DFT results

NdOI (P4/nmm) / mBEEF / calculated energy gap 0.00 eV
AuSnAs (P3m1), (11-20) surface, 5.9 Å film / optB88-vdW (remark: doubtful: it includes the strain energy of another functional's geometry) / γ_surf 0.60 J m-2
LaRhSn₂ (Cmcm, No. 63), (100) face, 6.8 Å film / HSE / DOS within ~0.2 eV of EF 0.702 states/eV per atom
Hf₃AlC₂ MAX phase / r2SCAN+rVV10 / DOS within ~0.4 eV of EF 0.229 states/eV per atom
Hf3Ru4Ge (Pmmm) / r²SCAN / unit-cell parameter a 3.221 angstrom / unit-cell parameter b 4.463 angstrom / cell parameter along the c axis 8.917 angstrom
GaI2 (C2), (100) surface, 16.5 Å film / HSE12s / electron affinity 3.62 eV
La₂CN₃Cl (Cmmm, No. 65), neutral carbon self-interstitial, 28-atom cell, from the pure elements / DFT-LDA (remark: doubtful: it includes the strain energy of another functional's geometry) / E_form 2.15 eV
WMo (Amm2), (010) surface, 8.9 Å film / AM05 (remark: doubtful) / DOS within ~0.2 eV of EF 0.879 states/eV per atom
Nb₃Ru₅B₂ (P4/mbm, No. 127), neutral niobium vacancy (8-fold site), 40-atom cell, from the pure elements / BEEF-vdW (remark: doubtful: it includes the strain energy of another functional's geometry) / E_form 2.37 eV
Hf5Co4Pd (P4/mmm), (110) surface, 8.8 Å film / r2SCAN+rVV10 / DOS within ~0.2 eV of EF 0.657 states/eV per atom / near-EF spin polarization 6.93 % / highest spin magnetic moment among all atomic sites 1.528 μB
nickel diselenite (C2/c, No. 15), neutral oxygen vacancy (site 2 of 3), 32-atom cell / HSE / average outward movement of the atoms coordinating the defect site -0.633 angstrom / maximum atomic displacement in the host lattice 0.748 angstrom
thallium monotelluride (C2/c, No. 15), substitutional bismuth on the thallium site, 1 in 16 / HSE / DOS within ~0.4 eV of EF 0.103 states/eV per atom